| Compound | Space group | Case | Method | Remark | Result |
|---|---|---|---|---|---|
| cubic Cs2RbGaF6 (cesium rubidium gallium fluoride) | Fm-3m, no. 225 | Cs_Rb^{0} defect, 40-atom cell, chemical potentials of the pure elements | DFT (r2SCAN) | - | E_f 0.45 eV |
| rhombohedral Sc-Ir-Rh compound Sc4Ir2Rh(0001) surface | R-3m, no. 166 | t_film = 14.6 Å | HSE12s | - | electronic density of states near the Fermi level (within about 0.2 eV) 0.562 states/eV per atom |
| rhombohedral RbCl3 (rubidium chloride) | R-3m, no. 166 | F_Cl defect (2-fold site), 2.08% F doping | hybrid DFT (HSE06) | - | calculated maximum gap around the Fermi energy 3.074 eV; calculated E_LUMO − E_HOMO 3.074 eV |
| AuCu2Sn3 | P-3m1 | - | hybrid DFT (HSE06) | - | electronic density of states near the Fermi level (within about 0.4 eV) 0.272 states/eV per atom |
| tetragonal Au2In2SnSb (gold indium tin antimonide) | P-4m2, no. 115 | Ge_Sb defect, site fraction 1/4 | DFT (LDA) | - | electronic density of states near the Fermi level (within about 0.4 eV) 0.414 states/eV per atom |
| Co3PdNi2 | P3m1 | (11-20) surface, 3.8 Å film | r²SCAN+rVV10 | - | electronic density of states near the Fermi level (within about 0.2 eV) 0.809 states/eV per atom; degree of spin polarisation around EF -68.25 %; largest local magnetic moment (spin contribution) 2.190 μB |
| orthorhombic Pt-Ag compound Pt5Ag3 | Cmmm, no. 65 | - | LAK | doubtful: it includes the strain energy of another functional's geometry | formation energy per atom 0.03 eV per atom |
| MgRh2PtB | P4/mmm | Ga substituting for B, 1 in 8 | PET-MAD-S 1.6 (machine-learned potential) | - | energy of substitution 1.26 eV |
| monoclinic TiHf2Se4Te2 | C2/m, no. 12 | two-dimensional (2D) nanosheet, 1-layer | MS0 | - | E_vac − EF 5.02 eV |
| Ga3NP2 | Imm2 | (010) surface, 21.9 Å film | HSEsol | - | calculated band gap 1.07 eV |
| orthorhombic La6In2GaGe (lanthanum indium gallium germanide) | F222, no. 22 | - | HSE03 | doubtful: it includes the strain energy of another functional's geometry | mixing energy relative to La3InGa and La3InGe in the Fmmm structure -4.29 meV per atom |
| wurtzite InAs | P63mc | Si substituting for In, 1 in 18 | DFT (r2SCAN) | doubtful | energy of substitution 1.34 eV |